## C15 Co₂Ti [Fd3̄m, #227], (110) plane strained biaxially by +1%
HSE06 results
lowest optical phonon at the zone centre (negative if imaginary): -94.56 cm⁻¹

## AuRuF₆ [R3̄, #148]
PBE0 results
remark: not the ground state
computed band gap: 2.21 eV

## HfTiSe4 [P2/m], at 1 GPa
HSE06+D3(BJ) results
volume: 21.5 Å³ per atom

## FeNaO₆Br [P312, #149], constrained to the NaFeO₆I lattice
MACE-MPA-0+D3(BJ) (machine-learned potential) results
remark: without LO-TO splitting
highest zone-center phonon: 598 cm⁻¹